{"formula": "1T-SnSe₂", "sg": "P3̄m1", "case": "uniaxially strained by +1% along [11̄00]", "xc": "rev-vdW-DF2", "strain-induced change in total energy [meV/atom]": 0.662, "uniaxial stress (tension positive) [GPa]": 0.786}
{"formula": "CoNiO₂", "sg": "R3̄m", "case": "under biaxial strain of +2.25% in the (0001) plane, other dimensions fixed", "xc": "PBEsol", "average nearest-neighbor distance [angstrom]": 1.836, "minimum first-shell distance around Co [angstrom]": 1.906, "longest Co bond length in the first coordination shell [angstrom]": 1.906}
{"formula": "Cu₇NaO₄", "sg": "C2/m", "xc": "PBE", "electron band mass [mₑ]": 1.44}
{"formula": "Ga₂InAs₃", "sg": "Imm2", "xc": "GFN1-xTB (tight binding)", "mean atomic volume [A^3/atom]": 24.4}
{"formula": "AlCo", "sg": "Pm3̄m", "case": "using the RuAl cell parameters", "xc": "PBE", "stiffness matrix element C12 [GPa]": 64.51, "stiffness matrix element C44 [GPa]": 81.91, "maximum local spin moment [Bohr magnetons]": 0.245, "ν_VRH": 0.241, "v_L (polycrystal) [km/s]": 5.326, "transverse wave speed c_T in a polycrystalline solid [km/s]": 3.111}
{"formula": "Sc₂SnTe₄", "case": "2D sheet", "xc": "PET-OMat-S (machine-learned potential)", "ΔE_f [eV/atom]": -0.90}
{"formula": "NbBiLi₂O₆", "sg": "R3̄", "xc": "PBEsol", "density [g/cc]": 6.095, "average nearest-neighbor distance [angstrom]": 1.972, "lattice constant a [angstrom]": 5.210, "cell length c [angstrom]": 14.31, "average nearest-neighbor distance at the 6-coordinate Bi site [angstrom]": 2.109}
{"formula": "NbTi3O8", "sg": "Pmm2", "case": "+4.5% biaxial strain in the (100) plane", "xc": "r2SCAN", "lattice constant a [angstrom]": 3.733, "b lattice parameter [angstrom]": 6.349, "cell length c [angstrom]": 9.349, "density [g/cc]": 2.732, "average nearest-neighbor distance [angstrom]": 1.899, "minimum first-shell distance around O [angstrom]": 1.844}
{"formula": "GeSiO4", "sg": "C2", "case": "+3% biaxial strain in the (010) plane", "xc": "HSE06", "calculated minimum direct band gap [eV]": 5.407}
{"formula": "NiTi", "sg": "P4/nmm", "case": "at 7.5 gigapascals", "xc": "WC", "electronic DOS in a window of about ±0.2 eV centered on the Fermi energy [states/eV per atom]": 1.119, "average electron speed at the Fermi level [10⁵ m/s]": 2.368, "enthalpy difference with respect to the P6̄m2 structure [meV/atom]": -226.5}
{"formula": "Cu2S", "sg": "I41/amd", "case": "+2.25% biaxial strain in the (001) plane", "xc": "PET-MAD-S 1.6 (machine-learned potential)", "strain-induced change in total energy [meV/atom]": 3.943, "avg. in-plane stress (+ = tension) [GPa]": 1.825}
{"formula": "Ti₄S₃Se₃Te₂", "sg": "Pm", "case": "using the Mo₄S₃Se₃Te₂ cell parameters", "xc": "PBE+D3(BJ)", "average nearest-neighbor distance [angstrom]": 2.484, "average nearest-neighbor distance at the 6-coordinate Ti site [angstrom]": 2.543}